Simulation summary

r2SCAN+rVV10 run on short-circuited metal-insulator-metal stack (metal: Pt(111), insulator: wurtzite Al₀.₆₇Sc₀.₃₃N(0001)), 8 cation planes thick, ordered alloy with zigzag chains of the rarer cation, fcc Pt strained to fit the film, abrupt single-domain model, with Al in place of all the outermost cations at its top interface, polarized toward the top interface, at the interface that the polarization points away from (remark: not checked against measurements) finished: N_contacts/A for N(film)–Pt(electrode) = 10.9 per nm², smallest interatomic separation between film-side N and electrode-side Pt = 2.09 Å, avg. contact length, film N to electrode Pt = 2.12 Å, N_contacts/A for Sc(film)–Pt(electrode) = 14.5 per nm², smallest interatomic separation between film-side Sc and electrode-side Pt = 2.66 Å, avg. contact length, film Sc to electrode Pt = 3.32 Å